Calculated properties

According to DFT-HSE06, Al substituting for Ga in In6Ga2PtO8 (space group Fm-3m) (1 in 4) has a theoretical widest gap in the density of states around E_F of 1.679 eV and a theoretical energy of the lowest unoccupied state relative to the highest occupied state of 1.679 eV.

At the r²SCAN+D3(BJ) level, a sheet of Mo2VSe5Te (space group Cm) (1 layer) shows a highest spin moment of any atom of 0.933 μB.

At the DFT-PBEsol level, a substitutional germanium impurity at the phosphorus site (site 4 of 8) in Al3Ga5P8 (space group Cm) (1 in every 16 substituted) shows a ΔE_sub of 1.74 eV.

According to DFT-HSE06, Mg substituting for Ni in PdNiGe (space group P4/nmm) (1 in 8) has a mean density of states in a window of roughly ±0.4 eV centred on E_F of 0.300 states/eV per atom.

At the DFT-HSE06 level, a (001)-oriented surface of Cu4Y3Si2 (space group C2/m) (t_film = 7.7 Å) shows a theoretical electronic band gap of 0.00 eV.

At the DFT-HSE06 level, Ag2In2STe2Se (space group C2) shows a Debye temperature from elastic constants of 175.4 K.

At the DFT-r2SCAN level, Ag2Cu3Rh4 (space group Imm2) shows a V/N of 13.9 Å³ per atom.

According to DFT-PBEsol, a substitutional chromium impurity at the manganese site in L21 AlRh2Mn (1 in every 8 substituted) has an a-axis lattice constant of 5.960 Å, an average distance from the dopant site to its 8 nearest neighbors of 2.563 Å and a ΔV_atom/V_atom of 0.102 %.